the gas-phase dissociative electron attachment e⁻ + HfEtCl3 → HfCl3⁻ + C2H5; ωB97M-V//ωB97X-D3(BJ) (remark: not checked against measurements); thermochemical threshold energy at 0 K 1.86 eV
gas-phase electron-impact dissociative ionization e + YCl₃(CO) → YCl₂(CO)⁺ + Cl + 2e; PBE0-D3(BJ)//ωB97X-D3(BJ) (remark: not checked against measurements); thermochemical threshold energy at 0 K 11.53 eV
gas-phase dissociative electron attachment e⁻ + ZrCl2(OtBu) → ZrCl2⁻ + OtBu; ωB97M-V//ωB97X-D3(BJ) (remark: not checked against measurements); thermochemical threshold energy at 0 K 3.84 eV
dissociative electron attachment to gas-phase SiF₂Cl₂ yielding SiF₂Cl⁻ + Cl; r²SCAN-D4//ωB97X-D3(BJ) (remark: not checked against measurements); thermochemical threshold energy at 0 K 2.41 eV
dissociative ionization of gaseous CF₃CHFCHF₂ by electron impact to give CHF₂CHF + CF₃⁺ + 2 e⁻, parent molecule: 1,1,1,2,3,3-hexafluoropropane; PBE0-D3(BJ)//ωB97X-D3(BJ); thermochemical threshold energy at 0 K 12.87 eV
gas-phase electron-impact dissociative ionization e + CHF₂Br → CF₂Br⁺ + H + 2e; B2GP-PLYP-D3(BJ)//ωB97X-D3(BJ) (remark: this method's mean absolute error is over its lab check's limit); thermochemical threshold energy at 0 K 12.54 eV
gas-phase dissociative ionization e⁻ + InMe3(NMe3) → InMe2(NMe3)⁺ + CH3 + 2 e⁻; PBE0-D3(BJ)//ωB97X-D3(BJ) (remark: not checked against measurements); thermochemical threshold energy at 0 K 7.64 eV
the gas-phase dissociative ionization e⁻ + RuH2(CO)3 → RuH(CO)3 + H⁺ + 2 e⁻; B2GP-PLYP-D3(BJ)//ωB97X-D3(BJ) (remark: not checked against measurements); thermochemical threshold energy at 0 K 16.52 eV
gas-phase dissociative ionization e⁻ + BCl2(OPh) → BCl(OPh) + Cl⁺ + 2 e⁻; PBE0-D3(BJ)//ωB97X-D3(BJ) (remark: not checked against measurements); thermochemical threshold energy at 0 K 18.04 eV
the gas-phase dissociative ionization e⁻ + RuH2F → RuH2⁺ (rearranged) + F + 2 e⁻; r²SCAN-D4//ωB97X-D3(BJ) (remark: not checked against measurements; a species has a lower, rearranged form); thermochemical threshold energy at 0 K 12.04 eV
gas-phase negative ion formation via e⁻ + RhF₄ → RhF₃ + F⁻; CCSD(T)//ωB97X-D3(BJ) (remark: not checked against measurements); thermochemical threshold energy at 0 K -0.66 eV
electron-impact ion-pair formation from gas-phase SiClI giving SiCl⁺ and I⁻; ωB97M-V//ωB97X-D3(BJ) (remark: not checked against measurements); thermochemical threshold energy at 0 K 7.11 eV
reaction Ni(CO)₄(g) + e⁻ → Ni(CO)₃⁻(g) + CO⁺(g) + e⁻; CCSD(T)//ωB97X-D3(BJ) (remark: not checked against measurements); thermochemical threshold energy at 0 K 14.24 eV
dissociative electron attachment to gas-phase BH₂(NH₂) yielding BH(NH₂)⁻ + H; PBE0-D3(BJ)//ωB97X-D3(BJ) (remark: not checked against measurements); thermochemical threshold energy at 0 K 4.61 eV
gas-phase dissociative electron attachment e⁻ + NbF4(NHMe) → NbF4 + NHMe⁻; B2GP-PLYP-D3(BJ)//ωB97X-D3(BJ) (remark: not checked against measurements); thermochemical threshold energy at 0 K 3.06 eV
gas-phase negative ion formation via e⁻ + AsHI → AsI + H⁻; PBE0-D3(BJ)//ωB97X-D3(BJ) (remark: not checked against measurements); thermochemical threshold energy at 0 K 2.10 eV
gas-phase dissociative ionization e⁻ + MoCpH → MoCp⁺ + H + 2 e⁻; PBE0-D3(BJ)//ωB97X-D3(BJ) (remark: not checked against measurements; a ground state's spin is unsure); thermochemical threshold energy at 0 K 8.78 eV
the gas-phase dissociative electron attachment e⁻ + SbH2Me → SbH2 + CH3⁻; r²SCAN-D4//ωB97X-D3(BJ) (remark: not checked against measurements); thermochemical threshold energy at 0 K 2.31 eV
the gas-phase dissociative ionization e⁻ + BH3(CO) → BH2(CO) + H⁺ + 2 e⁻; B2GP-PLYP-D3(BJ)//ωB97X-D3(BJ) (remark: not checked against measurements); thermochemical threshold energy at 0 K 16.80 eV
gas-phase negative ion formation via e⁻ + GaH₂(NH₃) → GaH(NH₃) + H⁻; ωB97M-V//ωB97X-D3(BJ) (remark: not checked against measurements); thermochemical threshold energy at 0 K 1.15 eV
gas-phase dissociative electron attachment e⁻ + ZnCp2 → ZnCp⁻ + Cp; B2GP-PLYP-D3(BJ)//ωB97X-D3(BJ) (remark: not checked against measurements); thermochemical threshold energy at 0 K 0.69 eV
gas-phase dissociative electron attachment e⁻ + Cu(NEtMe) → Cu + NEtMe⁻; B2GP-PLYP-D3(BJ)//ωB97X-D3(BJ) (remark: not checked against measurements); thermochemical threshold energy at 0 K 1.39 eV
the gas-phase dissociative electron attachment e⁻ + HfCl3Br → HfCl2Br⁻ + Cl; ωB97M-V//ωB97X-D3(BJ) (remark: not checked against measurements); thermochemical threshold energy at 0 K 3.86 eV
gas-phase dissociative ionization e⁻ + Ru(EtCp)2 → Ru(EtCp)⁺ + EtCp + 2 e⁻; ωB97M-V//ωB97X-D3(BJ) (remark: not checked against measurements); thermochemical threshold energy at 0 K 11.43 eV